Simulation summary

| Compound | Symmetry | System | Functional | Remark | Result |
|---|---|---|---|---|---|
| monoclinic hafnium oxide | - | Fe at an interstitial site, charge +1, spin 3/2, about Ci symmetry, nucleus: O with 1 Fe at 2.04 Å and 3 Hf at 2.12 to 2.16 Å, 2.04 Å from the atom with the most spin, mean of 2 alike | r²SCAN on HSE06 geometries | in a test radical the isotropic part was over 25% off the all-electron value | isotropic ¹⁷O hyperfine coupling a -13.2 MHz; axial ¹⁷O hyperfine coupling b (A∥ = a + 2b) -2.08 MHz |
| α-quartz silica | P3221 | Pt at an interstitial site, charge -1, spin 1/2, about C1 symmetry, nucleus: O with 2 Si at 1.62 to 1.63 Å and 1 Pt at 2.34 Å, 2.34 Å from the atom with the most spin | PBEsol on HSE06 geometries | this charge is never the stable one | isotropic ¹⁷O hyperfine coupling a -36.0 MHz; axial ¹⁷O hyperfine coupling b (A∥ = a + 2b) -4.17 MHz; quadrupole coupling eQVzz/h of ¹⁷O -4.99 MHz; net spin on the atom (in its Voronoi cell) 0.040 electrons |
| HfZrO4 | Pc | N on O's site, polar orthorhombic phase, Hf and Zr in alternate (001) planes, charge +2, spin 1/2, on the O site with 2 Hf and 1 Zr at a mean 2.11 Å, about C1 symmetry, nucleus: O with 2 Zr at 2.05 to 2.16 Å and 1 Hf at 2.10 Å, 2.57 Å from the atom with the most spin | DD-PBE0 on HSE06 geometries | - | isotropic ¹⁷O hyperfine coupling a -9.58 MHz; axial ¹⁷O hyperfine coupling b (A∥ = a + 2b) -5.72 MHz; quadrupole coupling eQVzz/h of ¹⁷O 1.71 MHz; net spin on the atom (in its Voronoi cell) 0.034 electrons |
| α-Al2O3 | R-3c | P on Al's site, charge -3, spin 1/2, about C1 symmetry, nucleus: O with 3 Al at 1.77 to 1.83 Å, 2.38 Å from the atom with the most spin | HSE06 | this charge is never the stable one | isotropic ¹⁷O hyperfine coupling a -78.8 MHz; axial ¹⁷O hyperfine coupling b (A∥ = a + 2b) -12.7 MHz; quadrupole coupling eQVzz/h of ¹⁷O 3.50 MHz; field-gradient asymmetry η 0.68; net spin on the atom (in its Voronoi cell) 0.083 electrons; net s spin on the atom (in its PAW sphere) 0.009 electrons |
| monoclinic zirconia | - | C at an interstitial site, charge -1, spin 1/2, about C1 symmetry, nucleus: O with 1 C at 1.40 Å and 3 Zr at 2.12 to 2.34 Å, 1.4 Å from the atom with the most spin | PBEsol on HSE06 geometries | this charge is never the stable one | isotropic ¹⁷O hyperfine coupling a -6.70 MHz; axial ¹⁷O hyperfine coupling b (A∥ = a + 2b) -23.2 MHz; quadrupole coupling eQVzz/h of ¹⁷O -4.08 MHz; net spin on the atom (in its Voronoi cell) 0.138 electrons |
| IGZO | P2/m | Ga monovacancy, Ga and Zn ordered in rows, charge 0, spin 1/2, about C1 symmetry, nucleus: O with 1 Zn at 1.99 Å and 3 In at 2.15 to 2.18 Å, 2.8 Å from the atom with the most spin | PBEsol on HSE06 geometries | the state is in doubt | isotropic ¹⁷O hyperfine coupling a 1.47 MHz; axial ¹⁷O hyperfine coupling b (A∥ = a + 2b) -4.96 MHz; quadrupole coupling eQVzz/h of ¹⁷O -1.02 MHz; net spin on the atom (in its Voronoi cell) 0.029 electrons |